Simulation summary

Crystal & Space group & Method & Remark & Total magnetic moment per atom [Bohr magnetons per atom] \\
\hline
Y3AlO6 & Cmc21 & r2SCAN+rVV10 & - & 0.00 \\
La2WO6 & C2/c & r2SCAN & - & 0.00 \\
CsTlMgSnO$_{4}$ & R3, No. 146 & r2SCAN & - & 0.00 \\
LaNiO$_{3}$ & R$\bar{3}$, No. 148 & r2SCAN & - & 0.00 \\
Ta$_{2}$W$_{15}$In$_{2}$Sb & Amm2, No. 38 & r2SCAN & - & 0.00 \\
Na$_{2}$Sn$_{3}$O$_{7}$ & P$\bar{1}$, No. 2 & r2SCAN & - & 0.00 \\
TlV8Se14S2 & P2/m & r2SCAN & the magnetic order is undecided & 0.39 \\
Ti$_{21}$Ge$_{11}$ & Amm2, No. 38 & r2SCAN & the magnetic order is undecided & 0.01 \\
FeVSi$_{2}$O$_{6}$ & Pbcn, No. 60 & r2SCAN+U & - & 0.00 \\
La$_{2}$Hg$_{5}$Sn$_{3}$ & Cmmm, No. 65 & r2SCAN & - & 0.00 \\
Sr$_{15}$Ti$_{16}$SnO$_{48}$ & R3, No. 146 & HSE06 & - & 0.00 \\
Ca$_{5}$Sn$_{2}$As$_{6}$ & Pbam, No. 55 & r2SCAN & - & 0.00 \\